Compound & Symmetry & System & Theory & Remark & Result \\
\hline
ZnInPS & R3m, rhombohedral & fixed ZnGaPS cell & PBEsol & doubtful & mean electronic relative permittivity 8.198; long-wavelength refractive index (mean over directions) 2.863 \\
kesterite Ag$_{2}$ZnSiSe$_{4}$ & - & - & r2SCAN+D3(BJ)-ATM & - & mean electronic relative permittivity 7.067; long-wavelength refractive index (mean over directions) 2.658 \\
NaLi$_{2}$O$_{3}$ & R32, rhombohedral & - & r2SCAN & - & mean electronic relative permittivity 2.631; long-wavelength refractive index (mean over directions) 1.622; birefringence (extraordinary less ordinary index) 0.270 \\
In3Al2P5 & I-4m2 & -1% biaxial strain in the (001) plane & PBEsol & doubtful & mean electronic relative permittivity 9.807; long-wavelength refractive index (mean over directions) 3.132 \\